First-principles data

[HSE03] Se3S5 [P1, #1] (remark: doubtful: it includes the strain energy of another functional's geometry): energy of mixing from Se and S in the C2221 structure = 26.43 meV/atom